1. gas-phase reaction of CoH(PF$_{3}$)$_{3}$ with SiH$_{2}$Cl$_{2}$ giving the oxidative-addition product CoH(SiH$_{2}$Cl)Cl(PF$_{3}$)$_{3}$: transition-state theory with Eckart tunneling on r²SCAN-D4//ωB97X-D3(BJ) (remark: the same calculation in ωB97M-V missed its lab check on rates; overstated, as the saddle lies below the reactants; may be far slower at low pressure) log10 of the rate constant in cm³ molecule⁻¹ s⁻¹ (100 °C, high-pressure limit) -13.1, log10 of the rate constant in cm³ molecule⁻¹ s⁻¹ (200 °C, high-pressure limit) -13.8, log10 of the rate constant in cm³ molecule⁻¹ s⁻¹ (300 °C, high-pressure limit) -14.2, log10 of the rate constant in cm³ molecule⁻¹ s⁻¹ (400 °C, high-pressure limit) -14.5
2. hydroxylated α-Al$_{2}$O$_{3}$(0001) surface bearing 15.3 bridging OH per nm², reaction O-H* + As(NMe2)3 → O-As(NMe2)2* + HNMe2 (first ligand exchange), simulation cell of area 1.37 nm²: r²SCAN+rVV10 highest occupied level of the slab (after the step, with any gaseous product gone, relative to vacuum) -5.01 eV, lowest unoccupied level of the slab (after the step, with any gaseous product gone, relative to vacuum) -0.60 eV, change in the cell's outward dipole (after the step, with any gaseous product gone, from the surface before the step) 0.16 e Å